Calculated properties

According to PBEsol, a (001)-oriented LaIrZn surface (space group Pnma) (12.3 Å thick) has a surface energy of 1.31 J/m2.

According to HISS, a (001)-oriented La$_2$HfZrPt$_2$ surface (space group Ibam) (9.3 Å thick) (remark: doubtful: it includes the strain energy of another functional's geometry) has a surface energy of 1.43 J/m2.